Computed values

- argutite (GeO2), Tc incorporated on the Ge sublattice, ground-state structure at each charge state q: r2SCAN (remark: not checked against measurements) relaxation volume (charge +1, Fermi level at the valence band top) 4.8 Å³, relaxation volume (charge +1, Fermi level at the conduction band bottom) 13.0 Å³
- HfO2 in Pca21, Sc on Hf's site next to Sr on Hf's site, in its lowest form at each charge: DD-r2SCAN (remark: the pair may not be bound; not checked against measurements) relaxation volume (charge -3, Fermi level at the valence band top) 16.7 Å³, relaxation volume (charge -3, Fermi level at the conduction band bottom) 11.3 Å³, slope of the formation energy with tensile biaxial strain in the (001) plane (charge -3, Fermi level at the valence band top) -312 meV/%, slope of the formation energy with tensile strain under uniaxial stress along [100] (charge -3, Fermi level at the valence band top) -28 meV/%
- wurtzite GaN in P63mc, B incorporated on the Ga sublattice next to Sc incorporated on the Ga sublattice, ground-state structure at each charge state q: HSE06 (remark: not checked against measurements) relaxation volume (charge +1, Fermi level at the valence band top) -0.5 Å³, relaxation volume (charge +1, Fermi level at the conduction band bottom) 5.6 Å³, slope of the formation energy with tensile biaxial strain in the (001) plane (charge +1, Fermi level at the valence band top) -72 meV/%, slope of the formation energy with tensile strain under uniaxial stress along [100] (charge +1, Fermi level at the valence band top, minimum over orientations) -62 meV/%, slope of the formation energy with tensile strain under uniaxial stress along [100] (charge +1, Fermi level at the valence band top, maximum over orientations) 50 meV/%
- corundum (Al2O3), Ga incorporated on the Al sublattice next to Zr incorporated on the Al sublattice, ground-state structure at each charge state q: HSE06 (remark: not checked against measurements) relaxation volume (charge +1, Fermi level at the valence band top) 13.4 Å³, relaxation volume (charge +1, Fermi level at the conduction band bottom) 21.6 Å³, slope of the formation energy with tensile biaxial strain in the (001) plane (charge +1, Fermi level at the valence band top) -304 meV/%, slope of the formation energy with tensile strain under uniaxial stress along [100] (charge +1, Fermi level at the valence band top) -107 meV/%
- cubic GaAs, Rh at an interstitial site, ground-state structure at each charge state q: HSE06 relaxation volume (charge +1, Fermi level at the valence band top) 9.9 Å³, relaxation volume (charge +1, Fermi level at the conduction band bottom) 28.7 Å³, slope of the formation energy with tensile biaxial strain in the (001) plane (charge +1, Fermi level at the valence band top) -51 meV/%, slope of the formation energy with tensile strain under uniaxial stress along [110] (charge +1, Fermi level at the valence band top) -25 meV/%
- 2H-AlN, C incorporated on the N sublattice next to Zr incorporated on the Al sublattice, ground-state structure at each charge state q: DD-r2SCAN (remark: not checked against measurements) relaxation volume (charge +1, Fermi level at the valence band top) 11.4 Å³, relaxation volume (charge +1, Fermi level at the conduction band bottom) 18.4 Å³, slope of the formation energy with tensile biaxial strain in the (001) plane (charge +1, Fermi level at the valence band top) -263 meV/%, slope of the formation energy with tensile strain under uniaxial stress along [100] (charge +1, Fermi level at the valence band top) -94 meV/%
- 4H-SiC in P63mc, As on Si's site next to a vacancy of Si, in its lowest form at each charge: DD-r2SCAN (remark: the spin is unsure; not checked against measurements) relaxation volume (charge -1, Fermi level at the valence band top) 4.9 Å³, relaxation volume (charge -1, Fermi level at the conduction band bottom) 4.5 Å³, slope of the formation energy with tensile biaxial strain in the (001) plane (charge -1, Fermi level at the valence band top) -82 meV/%, slope of the formation energy with tensile strain under uniaxial stress along [100] (charge -1, Fermi level at the valence band top, minimum over orientations) -39 meV/%, slope of the formation energy with tensile strain under uniaxial stress along [100] (charge -1, Fermi level at the valence band top, maximum over orientations) -24 meV/%